DFT results

Within r²SCAN, the AgHg3 (10-11) surface (space group P-6m2, hexagonal) is found to have an E_surf of 0.2 J/m^2. Within r²SCAN+rVV10, the (110) surface of HgCd3Se4 (space group I-42m) is found to have an E_surf of 0.4 J/m^2. Al2B5 (space group C2/m, monoclinic) was studied in r²SCAN, where its volumetric mass density equals 2.88 g/cc, its energy above the convex hull of competing phases equals 30 meV per atom, its atomisation energy per atom equals 5.48 eV atom⁻¹ and its N(EF) equals 0.14 per eV per atom. Within Boltzmann equation in PET-MAD, on a structure that the potential relaxed and DFT didn't, Be2V2O7 (space group Pmn21, orthorhombic) (temperature: 300) is found to have an average phonon thermal conductivity at room temperature from Boltzmann transport with an ML potential of 5.30 W/(m·K), a lattice thermal conductivity along the most conductive direction at room temperature from the Boltzmann transport equation with a machine-learned potential of 6.22 W/(m·K), a lattice thermal conductivity along the least conductive direction at room temperature (BTE, machine-learned potential) of 3.99 W/(m·K), a ratio of largest to smallest principal lattice thermal conductivity at room temperature from the phonon Boltzmann equation with a machine-learnt potential of 1.56, a directionally averaged lattice thermal conductivity κL of the isotopically pure crystal at room temperature from the phonon BTE with an ML potential of 5.30 W/(m·K) and an average phonon linewidth as a percentage of frequency at room temperature from a BTE calculation with a machine learning potential (MLP) of 1.59 %. RbAuZn (space group P-3m1, trigonal) was studied in r²SCAN, where its magnetization M equals 0.0 μB/atom. the Ba6PtHf5O18 (10-14) surface (space group R-3m, rhombohedral) was studied in r²SCAN, where its ionization potential (IP) equals 3.7 eV. Within HSE06, CsRb5BaSi8O20 (space group Pc) is found to have a calculated E_gap of 6.0 eV. the SrPd2Sn (10-14) surface (space group R-3m, rhombohedral) was studied in PBEsol, where its E_surf equals 0.7 J/m^2. Within r²SCAN+rVV10, the InGeTe2 (010) surface (space group P21/c, monoclinic) is found to have an E_surf of 0.2 J/m^2. CoGa (space group R-3m) was studied in r²SCAN, where its volumetric mass density equals 8.81 g/cc, its energy above the convex hull of competing phases equals 33 meV per atom, its atomisation energy per atom equals 3.94 eV atom⁻¹ and its N(EF) equals 0.42 per eV per atom. Within r²SCAN, Ge5P6 (space group C2/m, monoclinic) (temperature: 300) is found to have a κL along c at room temperature (r2SCAN-BTE) of 10.41 W/(m·K). Within r²SCAN+rVV10, ScZrSb2 (space group P4/mmm, tetragonal) is found to have a V/N of 25 A^3/atom. BPH4 (space group Amm2, orthorhombic) was studied in HSE06, where its calculated direct band gap equals 6.00 eV. LiCuO2 (space group I41/amd, tetragonal) was studied in r²SCAN+U, where its shear modulus equals 59 GPa and its Young's modulus E equals 146 GPa. Within r²SCAN, the (11-20) surface of Ni3Be2Si2 (space group R3m) (no spin) is found to have an E_surf of 1.8 J/m^2. The (11-26) surface of r-BN (space group R3m) was studied in r²SCAN, where its E_surf equals 3.0 J/m^2.